Formula, Symmetry, Theory, Result, lab value
Au1 K1 Se2, "P4/mbm, no. 127", r²SCAN+rVV10, density ρ 6.09 g/cm3; energy above the lowest-energy combination of other phases -54 meV atom⁻¹; cohesive energy of the solid 3.22 eV atom⁻¹, -
Cs1 Li1 O3 Te1, "R3m, no. 160", r²SCAN+rVV10, density ρ 4.12 g/cm3; energy above the lowest-energy combination of other phases 58 meV atom⁻¹; cohesive energy of the solid 3.92 eV atom⁻¹, -
LiAg2, P-3m1, optB86b-vdW, density ρ 7.53 g/cm3; energy above the lowest-energy combination of other phases 50 meV atom⁻¹; density of states at the Fermi level 0.29 per eV per atom, -
As3 S6 Sb1, "Pc, no. 7", r²SCAN+rVV10, density ρ 3.49 g/cm3; energy above the lowest-energy combination of other phases 19 meV atom⁻¹; cohesive energy of the solid 3.23 eV atom⁻¹, -
Al1 Cl6 I1, "P2_1, no. 4", r²SCAN+D4, density ρ 2.61 g/cm3; energy above the lowest-energy combination of other phases 4 meV atom⁻¹, "Al1 Cl6 I1 (monoclinic): density = 2.64 g/cm³ (single crystal, X-ray density, single-crystal X-ray diffraction)"
NbMnGe, Pnma, r2SCAN, density ρ 8.10 g/cm3; energy above the lowest-energy combination of other phases 12 meV atom⁻¹; cohesive energy of the solid 4.93 eV atom⁻¹; density of states at the Fermi level 0.51 per eV per atom, -
cesium niobate, "Pbcm, no. 57", r2SCAN, density ρ 4.33 g/cm3; energy above the lowest-energy combination of other phases 108 meV atom⁻¹; cohesive energy of the solid 5.75 eV atom⁻¹, -
C11 K1 N11 Pt5, "P1, no. 1", r2SCAN, density ρ 4.18 g/cm3; energy above the lowest-energy combination of other phases 178 meV atom⁻¹; cohesive energy of the solid 5.80 eV atom⁻¹, -
BaSbTe2, P4/mmm, PBEsol, density ρ 6.92 g/cm3; density of states at the Fermi level 0.47 per eV per atom, -
Po3 Rb1 Sc1 Zn1, "Cmcm, no. 63", r²SCAN+rVV10, density ρ 6.74 g/cm3; energy above the lowest-energy combination of other phases -29 meV atom⁻¹; cohesive energy of the solid 3.26 eV atom⁻¹, -
L21 ThAu2In, -, r2SCAN, density ρ 13.49 g/cm3; energy above the lowest-energy combination of other phases -44 meV atom⁻¹; cohesive energy of the solid 4.49 eV atom⁻¹; density of states at the Fermi level 0.48 per eV per atom, -
Cl6 Se1 Tl2, "Fm-3m, no. 225", r²SCAN+rVV10, density ρ 4.97 g/cm3; energy above the lowest-energy combination of other phases -31 meV atom⁻¹; cohesive energy of the solid 2.58 eV atom⁻¹, -